YCuTe2 (space group No. 10)
functional: r²SCAN+rVV10
mean atomic volume: 27 Å^3/atom